Simulation summary

We ran HSE on ordered In₀.₅Ga₀.₅As₀.₂₅P₀.₇₅ (#25) and found that its heat of formation is -0.39 eV atom⁻¹.

When rock-salt MgSe (Fm-3m) (-2% uniaxial strain along [111]) is calculated with HSE (remark: without LO-TO splitting), the highest Γ-point phonon frequency is 189 cm^-1.

When B19 VPt (Pmma) (+1.5% uniaxial strain along [001]) is calculated with MEAM (force field) (remark: without LO-TO splitting), the highest Γ-point phonon frequency is 294 cm^-1.

We ran r²SCAN on InBiTa2O8 (P-1) (-1.6% biaxial strain in the (001) plane) and found that its volume per atom is 12.5 Å³/atom.

We ran MACE-MPA-0 (machine-learned potential) on Mn3CoSn8 (P422) and found that its second-order elastic constant C44 is 32.71 GPa, its polycrystalline Poisson's ratio ν (Hill average) is 0.242, its longitudinal wave speed c_L in a polycrystal is 3.705 km s⁻¹, its transverse elastic wave velocity in the polycrystal is 2.160 km s⁻¹ and its Debye temperature Θ_D from the average sound velocity is 262.8 K.

When CaY₂Ag₂Au (#107) is calculated with r²SCAN, the min. optical phonon freq. at Γ (imag. as negative) is 32.11 cm^-1.

When HfZrNbN₃ (#186) is calculated with optB88-vdW (remark: doubtful: it includes the strain energy of another functional's geometry), the heat of formation is -1.77 eV atom⁻¹.

We ran SevenNet-l3i5 (machine-learned potential) on Zr₂Fe₂Al (#71) (ε_[100] = -1.5%, uniaxial) and found that its volume per atom is 16.2 Å³/atom.

We ran PET-OMAD-S (machine-learned potential) on CuIn3Sb2Te2 (P-4m2) (-1% uniaxial strain along [100]) (remark: without LO-TO splitting) and found that its highest Γ-point phonon frequency is 183 cm^-1.

When YZrN₂ (#166) is calculated with rev-vdW-DF2, the volume per atom is 13.1 Å³/atom.

We ran r²SCAN on La₂CuGaSb (#123) and found that its volume per atom is 28.1 Å³/atom.

When FeS (#129) (+2% uniaxial deformation along [100], cell otherwise fixed) is calculated with rVV10, the density of electronic states g(E) within roughly 0.2 eV on either side of the Fermi level is 0.544 states/eV per atom, the mean carrier speed at the Fermi energy is 2.942 10⁵ m/s, the strain energy is 2.990 meV atom⁻¹ and the uniaxial stress (tension positive) is 3.006 GPa.

We ran GGA-PBEsol on ZrRu₂N₃ (#123) and found that its min. optical phonon freq. at Γ (imag. as negative) is -453.4 cm^-1.

When Rb₂PdF₃Br (#38) is calculated with HSE (remark: doubtful), the electron effective mass is 1.42 mₑ.

We ran HLE17 on InGa4P2As3 (R3m) (at 3 GPa) and found that its calculated minimum vertical band gap is 0.994 eV.

We ran HSE on LiRhIn₂ (#225) and found that its min. optical phonon freq. at Γ (imag. as negative) is 139.3 cm^-1.

When Ba2AuO2Cl (R-3m) is calculated with GGA-PBEsol, the density is 5.932 g/cm³, the average nearest-neighbor distance ⟨d_NN⟩ is 2.391 Å, the lattice parameter a is 4.272 Å, the cell parameter along the c axis is 28.65 Å and the average Au-site bond length (2 nearest neighbors) is 1.992 Å.

We ran GGA-PBEsol on LiBiTi₂O₆ (#25) (remark: doubtful) and found that its directionally averaged hole effective mass (harmonic mean) is 1.766 mₑ.

When Cs₅AgI₄ (#139) is calculated with GGA-PBEsol, the directionally averaged hole effective mass (harmonic mean) is 0.845 mₑ, the Voigt–Reuss–Hill shear modulus is 4.17 GPa, the Young's modulus (Voigt–Reuss–Hill average) is 10.90 GPa, the second-order elastic constant C11 is 14.89 GPa and the second-order elastic constant C12 is 10.98 GPa.

When Mg₂TaN₃ (#15) is calculated with GGA-PBEsol, the transverse elastic wave velocity in the polycrystal is 3.445 km s⁻¹ and the Debye temperature Θ_D from the average sound velocity is 497.3 K.

We ran r²SCAN on YTiNO₂ (#24) and found that its min. optical phonon freq. at Γ (imag. as negative) is 55.20 cm^-1, its average ε_∞ is 7.164 and its isotropically averaged refractive index n(λ → ∞) is 2.676.

When La₂Pd₃NiAl₂ (#156) is calculated with PET-OMat-S (machine-learned potential), the heat of formation is -0.79 eV atom⁻¹.

When Ag₂PdF₃Br (#38) is calculated with r²SCAN, the electron effective mass is 0.90 mₑ.

When ordered Cs₀.₂₅Rb₀.₂₅K₀.₅I (#10) is calculated with GGA-PBEsol, the min. optical phonon freq. at Γ (imag. as negative) is 24.01 cm^-1.